First-principles data

PBE+D3(BJ) predicts that ZnSiN2 [P-6m2] has a formation energy of 0.35 eV per atom. DFT-PBE predicts that CuWS4 [P-1] has a formation energy of -0.26 eV per atom. SCAN predicts that WC-type TaC has a formation energy of -0.20 eV per atom. In experiments on TaC (phase not stated), the formation enthalpy is -144.1 kJ/mol (single crystal, 298.15 K, extrapolated to x = 1 from TaC_x data, oxygen bomb calorimetry). rev-vdW-DF2 predicts that ReSSe [P63mc] (remark: doubtful: it includes the strain energy of another functional's geometry) has a formation energy of -0.25 eV per atom. rSCAN gives Pb2ZrTiO6 [P4/mmm] (started as P4/mmm) (remark: doubtful: it includes the strain energy of another functional's geometry) a formation energy of -2.65 eV per atom. DFT-PBE predicts that beta-quartz-type BeF2 has a formation energy of -3.26 eV per atom. As measured, BeF2 (phase not stated) has a formation enthalpy of -1011.7 kJ/mol (298 K). DFT-PBE predicts that a sheet of PbBr2 has a formation energy of -1.04 eV per atom. DFT-PBEsol predicts that Au2AgSn [P-6m2] has a formation energy of 0.00 eV per atom. DFT (LDA) gives BiScN2 [C2/m] (remark: doubtful: it includes the strain energy of another functional's geometry) a formation energy of -0.73 eV per atom. PBE+U gives Pd3In2MnO8 [P-1] a formation energy of -1.36 eV per atom. SevenNet-l3i5 (machine-learned potential) predicts that WCoNi2Si8 [P2/m] has a formation energy of -0.33 eV per atom. PET-OMat-S (machine-learned potential) predicts that Ga4P3As [Cm] has a formation energy of -0.39 eV per atom. DFT-PBEsol gives BaCdPF [P4/nmm] a formation energy of -1.97 eV per atom. MACE-MPA-0 (machine-learned potential) predicts that AlB2N2P [P3m1] has a formation energy of -0.62 eV per atom. PBE+D3(BJ) gives CdZn5O6 [Amm2] a formation energy of -1.09 eV per atom. DFT-PBE predicts that InBGaAl2As5 [R3m] (remark: doubtful: it includes the strain energy of another functional's geometry) has a formation energy of -0.13 eV per atom.